{"formula": "orthorhombic Hg6SSe2Te3", "sg": "Pmm2, #25", "xc": "Stillinger-Weber (force field)", "compression modulus [GPa]": 48}